Calculated properties

* rhombohedral AuBr6Cu in R-3, #148: r²SCAN density 5.697 g/cm³, mean distance to the nearest neighbour 2.541 Å, lattice constant a 6.579 Å, lattice constant c 17.26 Å, mean distance from the Br site to its 2 nearest neighbours 2.556 Å